Simulation summary

HSE06@PBE run on cadmium mercury zinc sulfide CdHgZn2S4 (No. 156) finished: calculated smallest direct gap = 1.654 eV
HSE06@PBE run on ZB AsGa, uniaxially strained by -1% along [111] finished: calculated smallest direct gap = 1.248 eV [experiment: unstrained AsGa (zincblende, F-43m): band gap 1.43 eV]
GW (G0W0@PBE) run on barium zirconium titanium oxide Ba2ZrTiO6 (No. 225) finished: calculated smallest direct gap = 3.647 eV
HSE06@PBE run on SnSi4 (Cm) finished: calculated smallest direct gap = 1.047 eV
HSE06@PBE run on AlBP2 (R3m) finished: calculated smallest direct gap = 2.373 eV
HSE06@PBE run on SnSi4C5 (P3m1), +2% uniaxial strain along [1-100] finished: calculated smallest direct gap = 3.452 eV
PBE0 run on GeSi3O8 (P2/m) finished: calculated smallest direct gap = 6.170 eV
GW (G0W0@PBE) run on indium fluoride InF3 (No. 167) finished: calculated smallest direct gap = 7.512 eV [experiment: band gap 8.2 eV]
HSE06+D3(BJ) run on trigonal Te (No. 152), -0.75% biaxial strain parallel to (10-10) finished: calculated smallest direct gap = 0.688 eV [experiment: unstrained Te (P3121): band gap 0.33 eV (298 K)]
GW (G0W0@LDA) run on cesium chloride CsCl (No. 221), -4.5% biaxial strain parallel to (110), zero out-of-plane strain finished: calculated smallest direct gap = 7.381 eV [experiment: unstrained CsCl (CsCl type, Pm-3m): band gap 8.3 eV (mostly low-temperature values)]
DFT-PBEsol run on ordered In0.75Al0.25As (No. 160) (remark: doubtful: the gap is so narrow that the bands may be crossed or inverted) finished: calculated smallest direct gap = 0.045 eV
HSE06@PBE run on magnesium cadmium zinc telluride MgCd2ZnTe4 (No. 156) finished: calculated smallest direct gap = 1.834 eV
DFT-PBEsol run on TaSbO5 (I4mm), at 2.5 GPa finished: calculated smallest direct gap = 2.164 eV
DFT-PBE run on titanium oxide TiO2 (No. 180), cell parameters taken from SnO2 finished: calculated smallest direct gap = 2.707 eV [experiment: unstrained TiO2 (anatase, I41/amd): smallest direct gap 3.5 eV]
DFT-PBE run on strontium aluminum hafnium oxide SrAl2HfO6 (No. 123) finished: calculated smallest direct gap = 2.828 eV
DFT (LDA) run on GeN4Si2 (No. 6), uniaxially strained by +0.8% along [100] finished: calculated smallest direct gap = 4.037 eV